Relaxed structures from a DFT study of Ta on Si's site at the Frank partial of vacancy type in Si (Fd-3m)

They can include metastable forms and reference structures, such as a clean host or a free molecule. Learned potentials proposed many of the starting structures, and made any amorphous part.

The defect in the dipole's cell (Si615Ta, charge +1), relaxed in r2SCAN:
616
Lattice="21.269 -20.057 -2.2998 19.0102 20.057 1.6686 0 0 15.3992" pbc="T T T"
Si 34.032 -6.051 -0.582
Si 34.04 -3.655 -0.604
Si 36.275 -2.793 -0.615
Si 31.856 -7.056 -0.547
Si 29.605 -3.216 -0.547
Si 22.987 -13.386 -0.36
Si 23.019 -11.035 -0.365
Si 29.711 -10.6 -0.443
Si 25.249 -10.166 -0.392
Si 25.283 -7.808 -0.391
Si 20.736 -7.297 -0.357
Si 27.474 -6.814 -0.423
Si 20.734 -4.989 -0.353
Si 27.506 -4.443 -0.403
Si 22.934 -4.213 -0.36
Si 18.63 -1.133 -0.385
Si 18.425 -17.28 -0.335
Si 20.701 -16.525 -0.345
Si 20.729 -14.175 -0.34
Si 16.177 -13.323 -0.299
Si 16.194 -10.959 -0.293
Si 18.476 -10.341 -0.328
Si 18.497 -8.022 -0.337
Si 14.024 -6.874 -0.294
Si 14.047 -4.539 -0.332
Si 16.356 -4.164 -0.349
Si 22.78 -1.931 -0.308
Si 11.76 -9.708 -0.194
Si 11.734 -7.32 -0.164
Si 24.89 -1.109 -0.241
Si 24.898 1.159 -0.174
Si 7.358 -6.046 -0.083
Si 7.395 -3.629 -0.042
Si 9.667 -2.882 -0.047
Si 2.815 -0.376 0.045
Si 27.176 1.38 0.02
Si 7.319 0.441 0.134
Si 9.559 -0.345 0.247
Si 32.986 -0.445 1.231
Si 30.764 0.34 1.152
Si 32.918 -2.882 1.33
Si 13.203 -1.361 1.271
Si 39.697 -0.379 1.309
Si 37.449 0.392 1.29
Si 30.726 -6.351 1.396
Si 30.754 -3.933 1.367
Si 15.483 -1.138 1.422
Si 30.613 2.897 1.391
Si 32.878 3.653 1.374
Si 32.913 6.074 1.413
Si 26.363 -13.26 1.54
Si 26.391 -10.885 1.528
Si 28.573 -9.891 1.491
Si 28.612 -7.504 1.489
Si 24.121 -7.14 1.54
Si 26.311 -3.861 1.535
Si 15.483 1.128 1.506
Si 28.547 7.371 1.498
Si 28.52 9.756 1.523
Si 21.852 -17.287 1.579
Si 24.113 -16.49 1.571
Si 17.311 -14.125 1.618
Si 24.132 -14.127 1.563
Si 19.588 -13.423 1.592
Si 19.617 -11.084 1.592
Si 21.872 -10.317 1.566
Si 15.107 -10.092 1.64
Si 21.894 -7.984 1.564
Si 15.108 -7.747 1.626
Si 17.398 -7.24 1.591
Si 17.424 -4.942 1.579
Si 24.124 -4.811 1.556
Si 19.642 -4.225 1.573
Si 12.976 -3.648 1.592
Si 19.626 -1.919 1.556
Si 21.768 -1.148 1.611
Si 17.599 1.946 1.569
Si 23.943 4.191 1.644
Si 26.241 4.586 1.626
Si 26.26 6.92 1.602
Si 21.78 8.044 1.645
Si 21.796 10.364 1.645
Si 24.073 10.999 1.612
Si 24.091 13.357 1.624
Si 12.834 -10.641 1.713
Si 26.089 -1.566 1.692
Si 21.743 1.152 1.651
Si 23.888 1.917 1.742
Si 17.365 4.221 1.67
Si 12.78 4.414 1.737
Si 19.559 5.004 1.657
Si 19.546 7.311 1.668
Si 14.991 7.801 1.712
Si 15.02 10.162 1.717
Si 17.247 11.041 1.685
Si 17.277 13.394 1.685
Si 19.531 14.19 1.663
Si 19.56 16.54 1.672
Si 21.833 17.298 1.662
Si 8.416 -6.986 1.826
Si 10.662 -6.362 1.787
Si 10.67 -3.943 1.835
Si 12.802 6.793 1.754
Si 10.561 10.594 1.771
Si 3.974 -3.541 1.911
Si 6.248 -2.797 1.901
Si 3.991 2.802 1.946
Si 10.698 3.144 1.933
Si 6.228 3.66 1.937
Si 6.236 6.053 1.912
Si 8.416 7.052 1.879
Si 6.197 -0.385 2.032
Si 27.713 0.133 2.009
Si 3.955 0.409 1.983
Si 10.588 0.679 2.23
Si 29.716 -0.687 2.997
Si 12.643 -0.107 3.14
Si 36.283 -2.794 3.24
Si 36.323 -0.399 3.211
Si 34.093 0.399 3.17
Si 31.867 -7.072 3.315
Si 34.039 -6.058 3.273
Si 34.053 -3.663 3.255
Si 29.591 -3.157 3.262
Si 34.025 2.815 3.281
Si 36.293 3.567 3.268
Si 29.618 3.982 3.346
Si 29.713 -10.606 3.408
Si 27.475 -6.802 3.421
Si 27.508 -4.423 3.434
Si 16.472 -1.899 3.373
Si 14.281 1.585 3.437
Si 29.621 6.403 3.392
Si 31.864 7.027 3.352
Si 18.43 -17.28 3.519
Si 20.704 -16.525 3.509
Si 20.731 -14.175 3.514
Si 22.988 -13.386 3.492
Si 23.02 -11.034 3.487
Si 18.476 -10.342 3.523
Si 25.25 -10.164 3.458
Si 18.495 -8.023 3.514
Si 25.284 -7.804 3.458
Si 20.734 -7.299 3.493
Si 20.73 -4.992 3.496
Si 14.042 -4.542 3.52
Si 16.349 -4.168 3.504
Si 22.93 -4.216 3.487
Si 22.762 -1.935 3.544
Si 18.615 -1.135 3.473
Si 18.574 1.165 3.517
Si 27.313 3.693 3.55
Si 25.167 7.796 3.523
Si 25.168 10.138 3.523
Si 27.443 10.684 3.463
Si 16.177 -13.323 3.551
Si 16.193 -10.96 3.557
Si 14.021 -6.877 3.557
Si 24.868 -1.11 3.604
Si 20.716 1.939 3.568
Si 13.984 3.863 3.636
Si 20.651 4.243 3.578
Si 16.169 4.812 3.607
Si 22.862 4.97 3.564
Si 16.16 7.141 3.628
Si 22.883 7.268 3.564
Si 18.383 7.994 3.599
Si 18.399 10.327 3.604
Si 13.879 10.882 3.647
Si 20.65 11.103 3.575
Si 13.905 13.26 3.64
Si 20.678 13.443 3.582
Si 16.132 14.134 3.614
Si 22.953 14.156 3.555
Si 16.152 16.498 3.61
Si 18.409 17.301 3.6
Si 11.758 -9.708 3.655
Si 11.731 -7.32 3.687
Si 24.852 1.156 3.703
Si 11.665 7.488 3.692
Si 11.7 9.879 3.69
Si 7.359 -6.045 3.767
Si 7.395 -3.628 3.808
Si 9.668 -2.882 3.803
Si 27.125 1.401 3.85
Si 9.558 6.32 3.802
Si 2.813 -0.377 3.898
Si 0.561 0.393 3.877
Si 7.366 2.876 3.865
Si 9.55 3.89 3.852
Si 7.319 0.441 3.981
Si 9.559 -0.346 4.094
Si 30.733 0.359 4.962
Si 13.204 -1.36 5.124
Si 32.963 -0.435 5.061
Si 30.718 -6.328 5.233
Si 30.735 -3.897 5.191
Si 32.91 -2.873 5.171
Si 39.694 -0.38 5.167
Si 37.443 0.392 5.152
Si 30.612 2.906 5.228
Si 32.88 3.654 5.22
Si 28.574 -9.887 5.337
Si 28.613 -7.499 5.33
Si 15.484 -1.138 5.282
Si 32.913 6.074 5.26
Si 28.548 7.363 5.337
Si 21.854 -17.287 5.431
Si 24.114 -16.489 5.422
Si 24.135 -14.127 5.414
Si 19.582 -13.427 5.444
Si 26.365 -13.259 5.39
Si 19.613 -11.088 5.444
Si 26.392 -10.883 5.378
Si 21.869 -10.319 5.417
Si 21.891 -7.986 5.414
Si 17.396 -7.243 5.442
Si 24.119 -7.141 5.389
Si 17.422 -4.944 5.431
Si 24.12 -4.813 5.402
Si 19.641 -4.226 5.424
Si 26.307 -3.862 5.377
Si 12.975 -3.648 5.444
Si 19.622 -1.92 5.411
Si 15.48 1.127 5.379
Si 26.255 6.938 5.439
Si 28.52 9.752 5.37
Si 24.071 11.005 5.45
Si 17.301 -14.13 5.471
Si 15.103 -10.096 5.49
Si 15.105 -7.75 5.477
Si 26.064 -1.571 5.535
Si 21.764 -1.146 5.467
Si 21.708 1.155 5.514
Si 17.596 1.946 5.46
Si 17.362 4.221 5.523
Si 23.934 4.2 5.49
Si 26.231 4.61 5.45
Si 19.555 5.005 5.507
Si 19.544 7.312 5.518
Si 21.778 8.046 5.492
Si 21.795 10.366 5.493
Si 17.247 11.041 5.535
Si 17.276 13.394 5.536
Si 24.09 13.362 5.468
Si 19.53 14.189 5.513
Si 19.559 16.54 5.522
Si 21.832 17.297 5.513
Si 12.83 -10.644 5.563
Si 10.661 -6.364 5.637
Si 23.843 1.93 5.6
Si 12.78 4.414 5.587
Si 12.801 6.794 5.604
Si 14.991 7.801 5.561
Si 15.02 10.162 5.566
Si 10.566 10.584 5.629
Si 8.416 -6.989 5.675
Si 10.67 -3.944 5.687
Si 8.417 7.048 5.73
Si 3.975 -3.544 5.761
Si 6.248 -2.797 5.75
Si 27.687 0.125 5.798
Si 3.957 0.409 5.833
Si 3.99 2.802 5.796
Si 10.697 3.144 5.783
Si 6.228 3.659 5.787
Si 6.236 6.052 5.762
Si 6.199 -0.385 5.881
Si 10.58 0.678 6.077
Si 29.68 -0.68 6.806
Si 12.628 -0.111 6.989
Si 34.044 0.393 7.024
Si 34.032 -6.052 7.122
Si 34.038 -3.657 7.102
Si 29.579 -3.146 7.102
Si 36.272 -2.793 7.09
Si 36.292 -0.399 7.066
Si 34.016 2.808 7.127
Si 36.287 3.563 7.119
Si 31.852 -7.048 7.163
Si 16.482 -1.898 7.23
Si 29.609 3.981 7.187
Si 29.615 6.401 7.24
Si 31.858 7.023 7.2
Si 22.988 -13.386 7.342
Si 23.02 -11.034 7.337
Si 29.711 -10.6 7.257
Si 25.25 -10.163 7.308
Si 25.284 -7.804 7.306
Si 20.731 -7.301 7.344
Si 27.476 -6.807 7.264
Si 20.729 -4.994 7.347
Si 27.51 -4.431 7.27
Si 22.93 -4.216 7.335
Si 18.628 -1.133 7.336
Si 14.255 1.585 7.291
Si 25.148 7.825 7.349
Si 27.441 10.679 7.311
Si 18.425 -17.282 7.369
Si 20.701 -16.525 7.359
Si 20.73 -14.175 7.363
Si 16.159 -13.334 7.405
Si 16.183 -10.971 7.408
Si 18.468 -10.348 7.374
Si 18.49 -8.028 7.365
Si 14.019 -6.88 7.407
Si 14.044 -4.544 7.371
Si 16.352 -4.167 7.357
Si 22.757 -1.937 7.402
Si 18.617 1.168 7.396
Si 27.296 3.731 7.369
Si 20.645 4.242 7.428
Si 22.85 4.971 7.411
Si 22.875 7.27 7.415
Si 25.16 10.158 7.364
Si 20.651 11.104 7.425
Si 20.679 13.443 7.432
Si 22.955 14.151 7.406
Si 11.753 -9.717 7.506
Si 11.729 -7.325 7.538
Si 24.86 -1.1 7.453
Si 20.772 1.939 7.473
Si 13.982 3.866 7.487
Si 16.17 4.817 7.46
Si 16.16 7.144 7.479
Si 11.666 7.486 7.545
Si 18.384 7.996 7.45
Si 11.701 9.877 7.548
Si 18.4 10.328 7.454
Si 13.88 10.88 7.5
Si 13.907 13.257 7.495
Si 16.132 14.134 7.467
Si 16.153 16.497 7.465
Si 18.409 17.3 7.453
Si 7.358 -6.046 7.615
Si 24.797 1.168 7.566
Si 27.071 1.446 7.581
Si 7.394 -3.629 7.658
Si 9.666 -2.882 7.653
Si 2.817 -0.378 7.747
Si 0.567 0.393 7.727
Si 7.366 2.876 7.715
Si 9.55 3.889 7.702
Si 9.559 6.319 7.654
Si 7.317 0.44 7.832
Si 9.556 -0.346 7.944
Si 30.646 0.333 8.82
Si 32.909 -0.449 8.923
Si 32.896 -2.879 9.028
Si 13.197 -1.363 8.972
Si 39.694 -0.38 9.012
Si 37.441 0.391 8.993
Si 30.706 -6.31 9.091
Si 30.705 -3.867 9.056
Si 15.475 -1.137 9.128
Si 30.595 2.864 9.057
Si 32.867 3.64 9.065
Si 32.887 6.056 9.11
Si 26.365 -13.258 9.239
Si 26.392 -10.882 9.227
Si 28.573 -9.884 9.187
Si 28.608 -7.494 9.182
Si 24.12 -7.14 9.239
Si 26.319 -3.886 9.216
Si 15.465 1.128 9.222
Si 26.179 4.692 9.231
Si 28.528 7.355 9.181
Si 28.516 9.748 9.223
Si 21.854 -17.287 9.28
Si 24.115 -16.489 9.271
Si 17.301 -14.13 9.318
Si 24.135 -14.127 9.263
Si 19.582 -13.426 9.292
Si 19.614 -11.086 9.292
Si 21.869 -10.317 9.266
Si 15.075 -10.128 9.34
Si 21.894 -7.984 9.263
Si 15.09 -7.772 9.327
Si 17.386 -7.253 9.293
Si 17.424 -4.95 9.282
Si 24.123 -4.811 9.25
Si 19.648 -4.222 9.278
Si 12.973 -3.65 9.292
Si 19.646 -1.913 9.27
Si 21.792 -1.131 9.336
Si 17.576 1.948 9.301
Si 23.913 4.18 9.332
Si 26.227 7 9.267
Si 21.779 8.049 9.346
Si 21.794 10.367 9.344
Si 24.072 10.997 9.308
Si 24.091 13.356 9.323
Si 12.789 -10.694 9.412
Si 26.07 -1.6 9.368
Si 21.841 1.17 9.411
Si 17.366 4.225 9.374
Si 12.78 4.414 9.438
Si 19.562 5.007 9.362
Si 19.545 7.314 9.37
Si 14.992 7.802 9.413
Si 15.022 10.163 9.419
Si 17.248 11.041 9.386
Si 17.278 13.394 9.387
Si 19.532 14.189 9.364
Si 19.561 16.539 9.373
Si 21.834 17.296 9.363
Si 8.414 -6.988 9.524
Si 10.66 -6.365 9.487
Si 10.668 -3.945 9.536
Si 12.803 6.792 9.456
Si 10.559 10.6 9.478
Si 3.976 -3.544 9.612
Si 6.249 -2.798 9.601
Si 27.493 0.267 9.591
Si 24.023 1.911 9.589
Si 3.992 2.802 9.646
Si 10.696 3.143 9.634
Si 6.229 3.66 9.637
Si 6.237 6.054 9.612
Si 8.417 7.052 9.58
Si 6.199 -0.386 9.732
Si 3.959 0.409 9.683
Si 10.579 0.678 9.928
Si 29.598 -0.642 10.737
Si 12.627 -0.113 10.839
Si 36.272 -2.794 10.937
Si 36.296 -0.401 10.904
Si 34.051 0.395 10.852
Si 31.855 -7.056 11.004
Si 34.031 -6.051 10.972
Si 34.036 -3.654 10.955
Si 29.525 -3.139 10.982
Si 34.007 2.806 10.972
Si 36.282 3.563 10.968
Si 29.551 3.822 11.038
Si 29.711 -10.6 11.106
Si 27.469 -6.812 11.119
Si 27.48 -4.438 11.143
Si 16.473 -1.9 11.072
Si 14.253 1.584 11.142
Si 29.495 6.323 11.103
Si 31.78 6.944 11.051
Si 18.425 -17.281 11.216
Si 20.701 -16.526 11.206
Si 20.73 -14.176 11.211
Si 22.988 -13.387 11.19
Si 16.156 -13.336 11.246
Si 23.019 -11.036 11.186
Si 18.473 -10.338 11.22
Si 25.249 -10.167 11.157
Si 18.504 -8.013 11.212
Si 25.279 -7.809 11.157
Si 20.75 -7.273 11.192
Si 20.769 -4.955 11.195
Si 14.042 -4.546 11.218
Si 16.349 -4.169 11.203
Si 22.979 -4.152 11.19
Si 22.879 -1.848 11.25
Si 18.616 -1.134 11.176
Si 18.596 1.165 11.225
Si 27.031 3.757 11.181
Si 25.158 7.804 11.233
Si 25.162 10.144 11.228
Si 27.439 10.681 11.162
Si 16.185 -10.968 11.256
Si 14.017 -6.882 11.256
Si 25.003 -0.972 11.331
Si 20.746 1.935 11.286
Si 13.982 3.865 11.337
Si 20.66 4.242 11.28
Si 16.169 4.817 11.31
Si 22.871 4.973 11.268
Si 16.16 7.144 11.329
Si 22.878 7.271 11.267
Si 18.384 7.996 11.301
Si 18.401 10.329 11.305
Si 13.878 10.884 11.349
Si 20.652 11.104 11.277
Si 13.904 13.262 11.343
Si 20.68 13.443 11.283
Si 16.131 14.134 11.315
Si 22.956 14.151 11.257
Si 16.15 16.498 11.312
Si 18.408 17.3 11.301
Si 11.751 -9.72 11.354
Si 11.728 -7.328 11.385
Si 25.487 1.301 11.389
Si 11.666 7.488 11.392
Si 11.7 9.879 11.391
Si 7.358 -6.046 11.466
Si 7.395 -3.629 11.508
Si 9.666 -2.883 11.503
Si 9.559 6.321 11.503
Si 2.817 -0.378 11.596
Si 0.566 0.393 11.574
Ta 28.155 1.554 11.593
Si 7.367 2.876 11.565
Si 9.55 3.89 11.552
Si 7.318 0.441 11.682
Si 9.556 -0.346 11.795
Si 13.196 -1.364 12.821
Si 32.94 -0.415 12.76
Si 30.652 0.281 12.752
Si 37.442 0.392 12.837
Si 30.712 -6.323 12.926
Si 30.717 -3.888 12.894
Si 32.892 -2.86 12.873
Si 39.693 -0.379 12.858
Si 32.851 3.62 12.914
Si 28.573 -9.885 13.037
Si 28.609 -7.496 13.034
Si 15.475 -1.139 12.976
Si 30.545 2.891 12.981
Si 32.879 6.049 12.959
Si 21.853 -17.287 13.128
Si 24.114 -16.489 13.121
Si 24.134 -14.127 13.112
Si 19.58 -13.426 13.138
Si 26.365 -13.259 13.088
Si 19.612 -11.087 13.14
Si 26.391 -10.883 13.077
Si 21.868 -10.319 13.114
Si 21.892 -7.986 13.113
Si 17.402 -7.237 13.14
Si 24.118 -7.145 13.09
Si 17.434 -4.938 13.126
Si 24.122 -4.819 13.11
Si 19.655 -4.217 13.12
Si 26.304 -3.881 13.099
Si 12.973 -3.651 13.141
Si 19.649 -1.912 13.099
Si 15.467 1.126 13.07
Si 17.579 1.947 13.141
Si 28.525 7.357 13.058
Si 28.513 9.749 13.068
Si 17.3 -14.13 13.164
Si 15.106 -10.092 13.189
Si 15.111 -7.746 13.174
Si 21.796 -1.137 13.155
Si 21.869 1.161 13.164
Si 24.065 1.893 13.193
Si 17.368 4.224 13.222
Si 23.926 4.174 13.196
Si 26.205 4.627 13.212
Si 19.564 5.007 13.208
Si 26.237 6.953 13.165
Si 19.546 7.313 13.22
Si 21.781 8.048 13.198
Si 21.795 10.366 13.196
Si 17.247 11.042 13.235
Si 24.073 10.997 13.163
Si 17.277 13.394 13.236
Si 24.091 13.356 13.174
Si 19.532 14.19 13.213
Si 19.56 16.54 13.222
Si 21.834 17.297 13.212
Si 12.832 -10.643 13.262
Si 10.66 -6.366 13.336
Si 26.128 -1.591 13.263
Si 12.779 4.416 13.287
Si 12.802 6.794 13.304
Si 14.991 7.803 13.262
Si 15.021 10.163 13.267
Si 10.561 10.595 13.322
Si 8.414 -6.989 13.374
Si 10.668 -3.946 13.385
Si 8.416 7.052 13.429
Si 3.975 -3.543 13.461
Si 6.248 -2.798 13.45
Si 3.959 0.41 13.532
Si 3.992 2.802 13.496
Si 10.696 3.144 13.483
Si 6.229 3.66 13.487
Si 6.237 6.054 13.461
Si 6.199 -0.385 13.582
Si 27.809 0.032 13.607
Si 10.579 0.679 13.777
Si 29.74 -0.787 14.663
Si 12.627 -0.113 14.688
Si 34.069 0.394 14.715
Si 36.309 -0.4 14.752
Si 34.007 2.805 14.831
Si 36.281 3.564 14.812
Si 16.483 -1.895 14.917
Si 29.601 4 14.928
Si 31.86 7.023 14.904
Si 18.635 1.167 15.046
Si 14.253 1.584 14.987
Si 29.615 6.415 14.955
Si 27.44 10.679 15.013
Si 20.797 1.936 15.083
Si 27.303 3.68 15.107
Si 20.655 4.239 15.128
Si 22.862 4.963 15.122
Si 22.882 7.263 15.116
Si 25.159 7.8 15.097
Si 18.383 7.996 15.15
Si 25.165 10.141 15.081
Si 20.651 11.105 15.127
Si 20.679 13.443 15.132
Si 22.955 14.152 15.107
Si 18.408 17.3 15.149
Si 13.982 3.865 15.185
Si 16.17 4.817 15.157
Si 16.16 7.144 15.178
Si 11.665 7.488 15.242
Si 11.7 9.878 15.24
Si 18.4 10.329 15.154
Si 13.879 10.881 15.198
Si 13.905 13.259 15.191
Si 16.131 14.134 15.164
Si 16.151 16.498 15.16
Si 0.565 0.394 15.422
Si 7.367 2.876 15.415
Si 9.55 3.89 15.402
Si 9.558 6.32 15.352
